LDA gives Hf4AuGeN2 [No. 187] a density of states within about 0.4 eV of the Fermi level of 0.409 states/eV per atom.

r2SCAN+rVV10 predicts that Mg substituting for Zn (6-fold site) in Ti3Zn3N [Fd-3m] (1 in 12) has a substitution energy of 1.0 eV.

r²SCAN gives the point defect As(Sb) (5-fold site) in CuTi2Sb3 [No. 115] (1 in 12) a lattice constant a of 3.769 Å, a lattice constant c of 8.230 Å, a mean distance from the doped site to its 5 nearest neighbours of 2.729 Å and a change in volume per atom of -1.375 %.

HSE predicts that Te substituting for Se in Ag2CdSnSe4 [I-42m] (1 in 20) has a lattice constant a of 6.040 Å, a lattice constant c of 12.52 Å, a mean distance from the doped site to its 4 nearest neighbours of 2.778 Å and a change in volume per atom of 0.968 %.

HSE06+D3 predicts that a two-dimensional crystal of VNICl3 [No. 2] (2 layers) has a mean distance to the nearest neighbour of 2.007 Å, a height between the outermost atoms of 13.49 Å and a mean spacing of the layers of 7.764 Å.

r2SCAN+SOC predicts that ZrPtAl [No. 190] (remark: doubtful: the average over energy may be far from the value at the Fermi level itself, and can even change the other way) has a density of states within about 0.4 eV of the Fermi level of 0.403 states/eV per atom.

HISS+SOC gives a (11-20)-oriented film of magnesium carbodiimide (about 8 Å thick, with Ba for the outermost Mg) a calculated band gap of 2.9 eV.

HISS predicts that the (0001) facet of Rh3Pt [No. 194] (8.8 Å film) has a work function of 5.3 eV.

PBEsol+DMFT gives the (010) facet of HfZr2Cr2N5 [No. 12] (8.9 Å film) a largest lasting moment of a d shell in the paramagnet of 3.537 μB and a largest instantaneous moment of a d shell of 3.697 μB.

optB88-vdW gives the (100) facet of Hf2RuAu6 [No. 12] (12.0 Å film) (remark: doubtful: it includes the strain energy of another functional's geometry) a surface energy of 1.6 J/m².

HSE predicts that FeIrMnGa [No. 216] has a magnetic moment of 2.0 μB per atom.

r²SCAN predicts that the neutral point defect Vac(C) (next to 1 Si and 3 Ti) in WTiSi3C5 [No. 156] (40-atom cell) has a density of states within about 0.4 eV of the Fermi level of 0.310 states/eV per atom.

GGA-PBEsol gives the neutral point defect Vac(Ag) (next to 8 Ag, 1 Mg and 3 Y) in MgYAg6 [No. 12] (32-atom cell, from the pure elements) a formation energy of 0.9 eV.

MACE-MPA-0 (machine-learned potential) gives TaCuZn2 [P4/mmm] (remark: without LO-TO splitting) a highest zone-center phonon of 199 cm⁻¹.

LDA predicts that the point defect Br(B) in hexagonal hafnium diboride (1 in 16) (remark: doubtful: the cell, or its vacuum, may be too small for this result) has a density of states within about 0.4 eV of the Fermi level of 0.200 states/eV per atom.

LDA gives the (0001) facet of CsNa2Bi [No. 164] (11.4 Å film) an ionization energy of 1.8 eV.

HSE12 gives the (001) facet of AgZn4 [No. 139] (9.6 Å film) a work function of 4.1 eV.

GGA-PBEsol predicts that the point defect Al(Fe) in PdFeCl4 [No. 82] (1 in 4) has a calculated gap between filled and empty levels of 0.000 eV.

rev-vdW-DF2 gives a (100)-oriented film of Pt8Al (about 8 Å thick ({110} on the underlying cubic axes), with Pd for the outermost Pt) a density of states within about 0.2 eV of the Fermi level of 1.274 states/eV per atom.

GGA-PBEsol gives P substituting for O (next to 6 La) in La3CdO4 [Pm-3m] (6.25% P) a density of states within about 0.4 eV of the Fermi level of 0.358 states/eV per atom.

GGA-PBEsol gives the (101) surface of MgZr3Co2 [P4/mmm] (8.8 Å film) a work function of 3.9 eV.

HSE gives the (100) facet of Ag2GeSTe2 [No. 36] (19.5 Å film) a calculated smallest direct gap of 1.028 eV.

GGA-PBEsol predicts that the neutral point defect Ge(Pd) (10-fold site) in Ca2Pd6Ge3 [No. 157] (33-atom cell) has a density of states within about 0.4 eV of the Fermi level of 0.474 states/eV per atom.

r2SCAN+D3(BJ) gives the (11-20) facet of Rb2RhF6 [No. 164] (8.8 Å film) a largest spin moment on one atom of 0.679 μB.